Calculations on the hydrogen interstitial in Sc3HfAs4 (Pm-3m) with r2SCAN meta-GGA yield an E_bind (single H interstitial) of -1.06 eV, a change in cell volume induced by one extra hydrogen atom of 2.8 Å^3 and a change in total magnetization of the cell upon insertion of one H atom of 0.00 Bohr magnetons.

Calculations on the hydrogen interstitial in Gd2Pt (Pnma) with r2SCAN meta-GGA yield an E_bind (single H interstitial) of 0.60 eV, a change in cell volume induced by one extra hydrogen atom of 2.4 Å^3 and a change in total magnetization of the cell upon insertion of one H atom of -0.35 Bohr magnetons.

With r2SCAN meta-GGA, we obtain for interstitial H in α-MoSi2 (I4/mmm) an E_bind (single H interstitial) of -1.50 eV, a change in cell volume induced by one extra hydrogen atom of 3.4 Å^3 and a change in total magnetization of the cell upon insertion of one H atom of 0.00 Bohr magnetons.

Calculations on interstitial H in Ni3Ga3Ge4 (Im-3m) with r2SCAN meta-GGA (remark: in a cell of 20 atoms) yield an E_bind (single H interstitial) of -0.96 eV and a change in cell volume induced by one extra hydrogen atom of 5.5 Å^3.

Calculations on the hydrogen interstitial in Ru3Ir2ZnSi4 (P4/mmm) with r2SCAN meta-GGA (remark: in a cell of 40 atoms) yield an E_bind (single H interstitial) of -0.52 eV and a change in cell volume induced by one extra hydrogen atom of 3.3 Å^3.

With r2SCAN meta-GGA, we obtain for the hydrogen interstitial in gahnite (zinc aluminate) (remark: in a cell of 28 atoms) an E_bind (single H interstitial) of -3.01 eV and a change in cell volume induced by one extra hydrogen atom of 3.1 Å^3.

With DFT (PBEsol), we obtain for the hydrogen interstitial in Os3IrAl5Si (P4mm) an E_bind (single H interstitial) of -0.48 eV, a change in cell volume induced by one extra hydrogen atom of 4.2 Å^3 and a change in total magnetization of the cell upon insertion of one H atom of 0.00 Bohr magnetons.

Calculations on the hydrogen interstitial in ZrVZn4 (F-43m) with r2SCAN meta-GGA yield an E_bind (single H interstitial) of -0.19 eV, a change in cell volume induced by one extra hydrogen atom of 2.4 Å^3, a change in total magnetization of the cell upon insertion of one H atom of -1.05 Bohr magnetons and a decrease in total magnetic moment on adding one H atom of 1.05 Bohr magnetons.

With r²SCAN+rVV10, we obtain for the hydrogen interstitial in chalcopyrite-ordered Ga2SbAs an E_bind (single H interstitial) of -1.67 eV, a change in cell volume induced by one extra hydrogen atom of 17.2 Å^3 and a change in total magnetization of the cell upon insertion of one H atom of 0.00 Bohr magnetons.

Calculations on the hydrogen interstitial in Dy2Si9B36C (Cm) with r2SCAN meta-GGA (remark: 4f moments left out) yield an E_bind (single H interstitial) of -1.22 eV, a change in cell volume induced by one extra hydrogen atom of 4.3 Å^3 and a change in total magnetization of the cell upon insertion of one H atom of 0.00 Bohr magnetons.

With r2SCAN meta-GGA, we obtain for the hydrogen interstitial in LiMg2AlTe4 (I-4) an E_bind (single H interstitial) of -1.62 eV, a change in cell volume induced by one extra hydrogen atom of 17.8 Å^3 and a change in total magnetization of the cell upon insertion of one H atom of 1 Bohr magnetons.

Calculations on interstitial H in ZrTiN2 (R-3m) with r2SCAN meta-GGA yield an E_bind (single H interstitial) of -1.40 eV, a change in cell volume induced by one extra hydrogen atom of 2.5 Å^3 and a change in total magnetization of the cell upon insertion of one H atom of 0.00 Bohr magnetons.

Calculations on the hydrogen interstitial in Pd30Zn4As (Amm2) with r2SCAN meta-GGA yield an E_bind (single H interstitial) of 0.38 eV, a change in cell volume induced by one extra hydrogen atom of 1.6 Å^3 and a change in total magnetization of the cell upon insertion of one H atom of -2.11 Bohr magnetons.

Calculations on the hydrogen interstitial in W3CrTc8Si4 (Pm-3m) with r2SCAN meta-GGA yield an E_bind (single H interstitial) of -0.62 eV, a change in cell volume induced by one extra hydrogen atom of 2.3 Å^3 and a change in total magnetization of the cell upon insertion of one H atom of 0.02 Bohr magnetons.

Calculations on interstitial H in CaY4Pt3 (I4/mcm) with r2SCAN meta-GGA yield an E_bind (single H interstitial) of 0.98 eV, a change in cell volume induced by one extra hydrogen atom of -0.2 Å^3 and a change in total magnetization of the cell upon insertion of one H atom of 0.00 Bohr magnetons.

Calculations on the hydrogen interstitial in Nd3InB24 (Im-3m) with r2SCAN meta-GGA (remark: 4f moments left out) yield an E_bind (single H interstitial) of -1.46 eV, a change in cell volume induced by one extra hydrogen atom of 3.7 Å^3 and a change in total magnetization of the cell upon insertion of one H atom of 0.00 Bohr magnetons.

Calculations on the hydrogen interstitial in Sc3V11C12 (C2/m) with r2SCAN meta-GGA yield an E_bind (single H interstitial) of 0.53 eV, a change in cell volume induced by one extra hydrogen atom of 0.2 Å^3 and a change in total magnetization of the cell upon insertion of one H atom of 0.00 Bohr magnetons.

Calculations on the hydrogen interstitial in PmBO3 (Pnma) with r2SCAN meta-GGA (remark: 4f moments left out) yield an E_bind (single H interstitial) of -2.78 eV, a change in cell volume induced by one extra hydrogen atom of 3.6 Å^3 and a change in total magnetization of the cell upon insertion of one H atom of 1 Bohr magnetons.

Calculations on interstitial H in CaYPt (Pnma) with r2SCAN meta-GGA yield an E_bind (single H interstitial) of 0.49 eV, a change in cell volume induced by one extra hydrogen atom of 1.5 Å^3 and a change in total magnetization of the cell upon insertion of one H atom of 0.00 Bohr magnetons.

Calculations on the hydrogen interstitial in TaGeAs (P4/nmm) with r2SCAN meta-GGA yield an E_bind (single H interstitial) of -1.38 eV, a change in cell volume induced by one extra hydrogen atom of 6.7 Å^3 and a change in total magnetization of the cell upon insertion of one H atom of 0.00 Bohr magnetons.

Calculations on the hydrogen interstitial in titanium disilicide (Cmmm) with r2SCAN meta-GGA yield an E_bind (single H interstitial) of -0.89 eV, a change in cell volume induced by one extra hydrogen atom of 3.2 Å^3 and a change in total magnetization of the cell upon insertion of one H atom of 0.00 Bohr magnetons.

With r2SCAN meta-GGA, we obtain for interstitial H in TaMo7Ge4Si12 (P4/mmm) an E_bind (single H interstitial) of -0.96 eV.

With r2SCAN meta-GGA, we obtain for the hydrogen interstitial in Ca3Cd2Ga9 (Immm) an E_bind (single H interstitial) of -0.38 eV, a change in cell volume induced by one extra hydrogen atom of 3.5 Å^3 and a change in total magnetization of the cell upon insertion of one H atom of 0.00 Bohr magnetons.

Calculations on the hydrogen interstitial in CoNiGa3 (P3m1) with r2SCAN meta-GGA yield an E_bind (single H interstitial) of -0.34 eV, a change in cell volume induced by one extra hydrogen atom of 2.6 Å^3 and a change in total magnetization of the cell upon insertion of one H atom of 0.00 Bohr magnetons.

Calculations on the hydrogen interstitial in Mo3Ge2Si4 (P4/nmm) with r2SCAN meta-GGA yield an E_bind (single H interstitial) of -0.67 eV, a change in cell volume induced by one extra hydrogen atom of 2.6 Å^3 and a change in total magnetization of the cell upon insertion of one H atom of 0.00 Bohr magnetons.

Calculations on interstitial H in Cr2Be3Si (P4332) with r2SCAN meta-GGA yield an E_bind (single H interstitial) of -0.82 eV, a change in cell volume induced by one extra hydrogen atom of 3.2 Å^3 and a change in total magnetization of the cell upon insertion of one H atom of 0.13 Bohr magnetons.

With r2SCAN meta-GGA, we obtain for interstitial H in Au7Al16As (Fm-3m) an E_bind (single H interstitial) of -0.67 eV, a change in cell volume induced by one extra hydrogen atom of 6.8 Å^3 and a change in total magnetization of the cell upon insertion of one H atom of 0.00 Bohr magnetons.

With r2SCAN meta-GGA, we obtain for the hydrogen interstitial in Sc3V15C13 (P2/m) an E_bind (single H interstitial) of 1.21 eV, a change in cell volume induced by one extra hydrogen atom of 0.2 Å^3 and a change in total magnetization of the cell upon insertion of one H atom of 0.00 Bohr magnetons.

With r²SCAN+rVV10, we obtain for the hydrogen interstitial in Sr5Ag2Bi5 (C2/m) an E_bind (single H interstitial) of 0.10 eV, a change in cell volume induced by one extra hydrogen atom of 4.4 Å^3 and a change in total magnetization of the cell upon insertion of one H atom of 0.00 Bohr magnetons.

Calculations on the hydrogen interstitial in Co2BeSi (Fm-3m) with r2SCAN meta-GGA yield an E_bind (single H interstitial) of -1.44 eV, a change in cell volume induced by one extra hydrogen atom of 4.4 Å^3 and a change in total magnetization of the cell upon insertion of one H atom of 0.00 Bohr magnetons.

Calculations on the hydrogen interstitial in Au2HfIn (Fm-3m) with r2SCAN meta-GGA yield an E_bind (single H interstitial) of -1.18 eV, a change in cell volume induced by one extra hydrogen atom of 4.9 Å^3 and a change in total magnetization of the cell upon insertion of one H atom of 0.00 Bohr magnetons.

Calculations on interstitial H in Y3Co (Pnma) with r2SCAN meta-GGA yield an E_bind (single H interstitial) of 1.09 eV, a change in cell volume induced by one extra hydrogen atom of 5.9 Å^3 and a change in total magnetization of the cell upon insertion of one H atom of 0.20 Bohr magnetons.